Simulation summary

H-covered Si(001)-2×1 with rebonded SB steps, reaction Si2H6(g) + H* → SiH3* + SiH4(g) (exchange with a surface group; the molecule's Si atom gives one of its own H atoms to the leaving group, and takes the surface's) at a surface Si atom that is rebonded to a step, 4.73 nm² cell / transition-state theory on ωB97M-V//r2SCAN+rVV10 (remark: not checked against measurements) / log10 of the rate of crossing the barrier in s⁻¹ (from the gas at 1 Torr, per free site, 400 °C): -8.2 / log10 of the rate of crossing the barrier in s⁻¹ (from the gas at 1 Torr, per free site, 600 °C): -5.6 / log10 of the rate of crossing the barrier in s⁻¹ (from the gas at 1 Torr, per free site, 800 °C): -4.0 / log10 of the rate of crossing the barrier in s⁻¹ (from the gas at 1 Torr, per free site, 1000 °C): -2.8 / log10 of the rate constant of crossing the barrier in s⁻¹ (from the adsorbed state, 400 °C): -1.3 / log10 of the rate constant of crossing the barrier in s⁻¹ (from the adsorbed state, 600 °C): 1.9
hydroxylated α-cristobalite SiO$_{2}$(101) with 4.9 single silanols per nm², etch step (*CH2)2(*O)SiF + H2O(g) → (*CH2)(*O)SiF(OH) + *CH3 (H2O breaking the Si-C back bond; CH2 in place of two of the site's O neighbours), 1.63 nm² supercell / transition-state theory on r2SCAN+rVV10 (remark: this method missed its lab check on barriers) / log10 of the rate of crossing the barrier in s⁻¹ (from the gas at 1 Torr, per free site, 25 °C): -23.8 / log10 of the rate of crossing the barrier in s⁻¹ (from the gas at 1 Torr, per free site, 250 °C): -12.9 / log10 of the rate of crossing the barrier in s⁻¹ (from the gas at 1 Torr, per free site, 600 °C): -7.0 / log10 of the rate constant of crossing the barrier in s⁻¹ (from the adsorbed state, 25 °C): -22.3 / log10 of the rate constant of crossing the barrier in s⁻¹ (from the adsorbed state, 250 °C): -7.6 / log10 of the rate constant of crossing the barrier in s⁻¹ (from the adsorbed state, 600 °C): 0.3